First-principles data

## rhombohedral HfZrN2 in R-3m
RPA@r²SCAN results
total energy with respect to the P63/mmc structure: 48.27 meV atom⁻¹

## hexagonal iron germanide, ε_biax = +3% in the (10-10) plane, all other strains zero
MACE-MPA-0 (machine-learned potential) results
lowest Γ-point phonon frequency excluding acoustic modes (imaginary reported as negative): 97.67 cm^-1

## NiPdIn4 in P4/mmm
WC results
density of electronic states g(E) within roughly 0.2 eV on either side of the Fermi level: 0.433 states/eV per atom

## PdGa in P213, on the lattice of PdAl
r2SCAN meta-GGA results
density of electronic states g(E) within roughly 0.2 eV on either side of the Fermi level: 0.253 states/eV per atom

## hexagonal Zr6HfAl in P-6m2, at the lattice parameters of Ti6HfAl
HSE06 hybrid DFT results
lowest Γ-point phonon frequency excluding acoustic modes (imaginary reported as negative): 66.70 cm^-1

## orthorhombic MgCdSeS in Pmm2, -2.25% (001) biaxial strain
r²SCAN+D4 results
calculated smallest valence-to-conduction band gap at the same k-point: 1.439 eV

## orthorhombic Ge2N2O in Cmc21, under uniaxial strain of +2% in the [010] direction, other dimensions fixed
BEEF-vdW results
elastic strain energy: 2.431 meV atom⁻¹
axial stress under uniaxial loading (tensile positive): 2.993 GPa

## Ga2Se2Te in I41md, -1% uniaxial strain along [001]
r2SCAN meta-GGA results
elastic strain energy: 0.377 meV atom⁻¹
axial stress under uniaxial loading (tensile positive): -0.414 GPa

## tetragonal Ag2InGaTe4 in I-42m
DFT-LDA results
E_f: -0.12 eV per atom

## AuGaTe2 in I-42d, +1.2% uniaxial strain along [110]
DFT (PBEsol) results
average transverse strain: -0.396 %

## tetragonal GaAl2P3 in I-4m2, uniaxial strain ε = +2.4% along [001]
GFN1-xTB (tight binding) results
elastic strain energy: 2.678 meV atom⁻¹
axial stress under uniaxial loading (tensile positive): 1.690 GPa

## orthorhombic Pb2GeSSe2 in Imm2
vdW-DF results
E_f: -0.59 eV per atom

## trigonal Ca2MgO3 in P-3m1
SG4 results
elastic stiffness constant C13: 66.28 GPa
elastic stiffness constant C33: 249.6 GPa
elastic stiffness constant C44: 84.95 GPa
isotropic Poisson ratio (VRH): 0.235
longitudinal sound speed in the polycrystalline material: 8.151 km s⁻¹
polycrystalline shear wave velocity: 4.797 km s⁻¹

## cubic cobalt aluminide in P213
HSE06 hybrid DFT results
volume per atom: 11.7 Å³ per atom

## trigonal TiSn3S3Se5 in P3m1, uniaxial strain ε = +1.6% along [1-100]
r²SCAN+D3(BJ) results
volume per atom: 24.3 Å³ per atom

## PtTe in R-3m
rVV10 results
density of electronic states g(E) within roughly 0.2 eV on either side of the Fermi level: 0.514 states/eV per atom
average band velocity magnitude at EF: 7.335 10⁵ m/s

## Nb3Au in Pm-3n
HSE06 hybrid DFT results
remark: doubtful: it includes the strain energy of another functional's geometry
E_f: -0.11 eV per atom

## monoclinic Na2ScBiS4 in P2/m
HSE06 hybrid DFT results
remark: without LO-TO splitting
highest phonon wavenumber at q = 0 (without LO–TO splitting): 296 cm^-1

## tetragonal BaZnGa3 in I-4m2
r²SCAN+D4+SOC results
E_f: -0.45 eV per atom

## triclinic CuAgHgSiSeTe3 in P1
HSE06 hybrid DFT results
calculated smallest valence-to-conduction band gap at the same k-point: 0.813 eV
hole effective mass (harmonic mean over directions): 0.223 m_0

## Hf6NiGe2 in P-62m
HSE06 hybrid DFT results
density of electronic states g(E) within roughly 0.2 eV on either side of the Fermi level: 0.567 states/eV per atom
modulus of rigidity (Hill average): 75.14 GPa
aggregate Young's modulus Y (VRH): 190.9 GPa
elastic stiffness constant C11: 245.9 GPa
elastic stiffness constant C12: 72.36 GPa
elastic stiffness constant C13: 113.3 GPa

## orthorhombic bromosilane in Cmc21, under an applied pressure of 4 GPa
r²SCAN+D3(BJ) results
calculated Eg: 4.68 eV

## hexagonal Zr4InB2S in P-6m2
r²SCAN+D3(BJ)-ATM results
E_f: -0.99 eV per atom

## tetragonal Mn2FeAl in P4/mmm, at the lattice parameters of Mn2FeGa
r2SCAN meta-GGA results
remark: doubtful: it relaxed to a cell whose proportions differ from the given one's by over 8%
lowest Γ-point phonon frequency excluding acoustic modes (imaginary reported as negative): 224.5 cm^-1

## rhombohedral CoNbO3 in R-3
SOGGA results
maximum local spin moment: 1.853 μB

## AgGa2BiSe2 in I-4m2
PET-MAD-S 1.6 (machine-learned potential) results
remark: metallic, and in good metals electrons carry most of the heat; the lattice part leaves out scattering by electrons, so may be too high
lowest Γ-point phonon frequency excluding acoustic modes (imaginary reported as negative): 35.37 cm^-1
average lattice thermal conductivity at 300 K: 2.013 W/m-K
lattice thermal conductivity perpendicular to the c axis at 300 K: 2.413 W/m-K
κl,avg (300 K, no isotope scattering): 2.023 W/m-K

## hexagonal TiSiC2 in P63mc
DFT (PBEsol) results
electron effective mass m*: 0.35 m_0

## cubic Cs2RbSbF6 in Fm-3m
DFT-LDA results
calculated Eg: 3.82 eV

## trigonal CsCaLaI6 in P312
r²SCAN+SOC results
E_f: -1.95 eV per atom

## orthorhombic Au3Cu5 in Cmmm, under an applied pressure of 6 GPa
PET-MAD-S 1.6 (machine-learned potential) results
lowest Γ-point phonon frequency excluding acoustic modes (imaginary reported as negative): 65.36 cm^-1

## trigonal SrMg7O8 in P3m1
MACE-MPA-0+D3(BJ) (machine-learned potential) results
volume per atom: 12.9 Å³ per atom

## orthorhombic KLiCu2Br4 in I222, under uniaxial strain of +1% in the [010] direction, other dimensions fixed
r2SCAN meta-GGA results
lowest Γ-point phonon frequency excluding acoustic modes (imaginary reported as negative): 35.28 cm^-1